Si2TeS in P1, #1, temperature: 900, bands: hse06, carriers: holes, doping: 19 | phonons at Γ and the response to a field (r²SCAN+rVV10) | AMSET input static dielectric constant ε_0 10.9 | effective polar-mode energy E_po 18 meV
Rh2MnGa in Fm-3m, #225 | r2SCAN | largest local moment 3.86 Bohr magnetons | magnetization 0.00 T | magnitude of the spin polarization at the Fermi level 0.00 % | energetic preference for ferromagnetism over the lowest-lying alternative ordering -31 meV per magnetic atom
K5Na2LiSi8 in Pbca, #61 | Boltzmann equation in r²SCAN | off-diagonal fraction κ_OD/κ_L at 300 K (BTE, r2SCAN) 66.00 % | κ_L anisotropy (max/min) at 300 K from the r²SCAN phonon BTE 1.26 | κ_lat along the lowest-conductivity axis (T = 300 K, BTE, r²SCAN) 0.39 W/m·K | mean phonon Γ/ω at 300 K (r2SCAN BTE) 6.40 % | r²SCAN-calculated mean κ_ph at 300 K 0.44 W/m·K
Cu3Ti2O6 in C2/m | r²SCAN+U | ΔE_f -2.07 eV/atom
RuSb2O6 (001) surface in P42/mnm, #136 | r2SCAN | surface formation energy 0.70 J m-2
Cs4Ge3Si in P-43n, #218 | r2SCAN | B_0 13 GPa
SiF2 in Cmcm, #63 | r2SCAN | calculated Kane parameter E_p for the transition across the lowest direct bandgap 3.33 eV
Mo2I in P-3m1, #164 | r2SCAN | density ρ 9.21 g/cm^3 | formation energy ΔE_cp relative to the most competing phases 1562 meV per atom | cohesive energy E_c 2.85 eV/atom | N(E_F) 0.86 per eV per atom
Bi8SiF6 in C2/c, #15, gap: HSE06, wavelength: 193, thickness: 500 | r2SCAN | calculated Kane parameter E_p for the transition across the lowest direct bandgap 0.04 eV
cassiterite (SnO2), temperature: 300 | Boltzmann equation in the hybrid HSE06 | orientationally averaged κ_ph at T = 300 K from the BTE with HSE06 force constants 46.91 W/m·K | LTC in the most thermally resistive direction at 300 K from the phonon Boltzmann equation at the HSE06 level 39.72 W/m·K | κ_L,max/κ_L,min at 300 K (HSE06, BTE) 1.54 | average phonon linewidth as a percentage of frequency at 300 K from a BTE calculation at the HSE06 level 0.69 % | coherence fraction κ_C/κ_L at 300 K (HSE06, BTE) 0.36 %; vs measured: thermal conductivity 0.302 W/(cm K) (ceramic, 310.5 K, 98 wt% SnO2, bulk density 6.56 g/cm3)
CrWS4 in P-6m2 | r²SCAN+rVV10 | ΔE_f -0.81 eV/atom
Bi2SF4 in R-3m, (11-23) surface | r²SCAN+rVV10 | surface formation energy 0.58 J m-2
RbHg3Cd3GeAs3S12 (02-21) surface in R3, #146 | r²SCAN+rVV10 | surface formation energy 0.53 J m-2
Li2Au (111) surface in Fm-3m, #225 | PBEsol | surface formation energy 0.44 J m-2
Tl2GaSn(AsO4)3 in P213, #198 | r2SCAN | density ρ 6.25 g/cm^3 | formation energy ΔE_cp relative to the most competing phases 13 meV per atom | cohesive energy E_c 4.22 eV/atom
CaSn(OH)2S2 in P-3m1, #164 | TASK | calculated smallest vertical gap minus fundamental gap at the TASK level 0.39 eV
Ca2GaAlO5 in Ima2, (010) surface | r2SCAN | ionisation energy 6.06 eV
Zr2B2N (01-18) surface in R-3m, #166 | r2SCAN | surface formation energy 2.45 J m-2
Re3Os4Pt in P-6m2 | r2SCAN | net magnetization 0.00 Bohr magnetons per atom
Sc3InS6 in R3, #146 | r2SCAN | cell volume per atom 21.5 A^3/atom
MgIn (331) surface in Fd-3m, #227 | r2SCAN | surface formation energy 0.60 J m-2
ZnO in P42/mnm, #136, temperature: 300 | Boltzmann equation in PET-MAD, on a structure that the potential relaxed and DFT didn't | κ_C/(κ_P + κ_C) at 300 K (phonon BTE, ML potential) 1.00 % | relative contribution of four-phonon processes to the scattering of heat-carrying modes at 300 K, from the Boltzmann transport equation with a machine-learned potential 12.0 % | κ-weighted median phonon MFP (MLIP, BTE, 300 K) 106.4 nm | BTE-calculated a-axis lattice thermal conductivity κ_L at T = 300 K using a machine learning potential (MLP) 26.05 W/m·K | κ_L along b at 300 K (BTE, MLIP) 26.05 W/m·K | c-axis phonon thermal conductivity κ_ph at T = 300 K (Boltzmann transport equation, MLFF) 33.30 W/m·K; vs measured: ZnO (P63mc): thermal conductivity 54 W/(m K) (single crystal, along c, 300 K); ZnO (wurtzite, P63mc): thermal conductivity 60 W/(m K) (in the basal plane)
Al2S3 in Imm2, #44 | r2SCAN | density ρ 2.27 g/cm^3 | cohesive energy E_c 4.45 eV/atom; vs measured: Al2S3 (P61): cohesive energy 4.59 eV per atom (heats of formation); Al2S3 (wurtzite): density 2550 kg/m³
Ca2Y3N4 in R-3m, #166 | PBEsol | density ρ 4.36 g/cm^3 | formation energy ΔE_cp relative to the most competing phases 9 meV per atom | N(E_F) 0.11 per eV per atom
Ni4VO4(PO4)F2 in P21/c | r2SCAN | density ρ 4.55 g/cm^3 | formation energy ΔE_cp relative to the most competing phases 46 meV per atom | cohesive energy E_c 5.15 eV/atom
TlPb2InSe4 in C2/m, #12 | r2SCAN (remark: without LO-TO splitting) | top zone-centre optical mode 160 cm⁻¹
Cd2B9N9 in P-1, #2 | r2SCAN | ΔE_f -1.22 eV/atom
Tb2ScSe3 in P-3m1, #164 | r2SCAN | ΔE_f -1.96 eV/atom
ScTiN2 in R-3m | G0W0@r²SCAN | excited-electron lifetime at 2 eV from one-shot GW 2.5 fs | electron IMFP at 2 eV (G0W0) 0.6 nm | electron IMFP at 5 eV (G0W0) 0.5 nm | quasihole lifetime at 2 eV from one-shot GW 7.1 fs | G0W0 hole inelastic mean free path at 2 eV 4.0 nm
K3NaCa(CN2)3 in R-3m, #166 | HSE06 | calculated minimum direct band gap 5.00 eV
CsTlBa2V2O8 in P21, #4, temperature: 300, mass of: Tl, mass: 132.9 | Boltzmann equation in r²SCAN, with Tl's mass set to 132.9 | average lattice thermal conductivity at 300 K (BTE, r2SCAN) with the atomic mass of one element changed 0.56 W/m·K | largest principal value of the r2SCAN BTE lattice thermal conductivity tensor at 300 K with the mass of one element artificially altered 0.62 W/m·K | κ_lat along the lowest-conductivity axis (T = 300 K, BTE, r²SCAN, mass of one atomic species changed) 0.52 W/m·K | r2SCAN-BTE phonon thermal conductivity anisotropy factor (highest/lowest direction) at 300 K after changing the atomic mass of one element 1.18 | direction-averaged κ_L at 300 K without isotope scattering (r2SCAN phonon BTE, modified atomic mass for one element) 0.56 W/m·K | average frequency-normalised phonon broadening at 300 K from Boltzmann transport in r2SCAN with a modified mass for one element 7.30 %
Cs2CdSnTe4 (001) surface in Fddd, #70 | r²SCAN+rVV10 | surface formation energy 0.18 J m-2